Calculated properties

(Ga, Ta) co-doped BaZrO3 perovskite (1 Ga and 1 Ta on Zr sites per 8 f.u.), lowest arrangement found, stress-free, space group P4/m, pseudocubic axes a ≤ b ≤ c by PBEsol on r²SCAN+rVV10 geometries (remark: not checked against measurements; its symmetry isn't settled) → mean Born effective charge of Ta along a 7.37 e, mean Born effective charge of Ta along b 7.32 e, mean Born effective charge of Ta along c 7.32 e, mean Born effective charge of Ga along a 3.91 e, mean Born effective charge of Ga along b 3.96 e, mean Born effective charge of Ga along c 3.96 e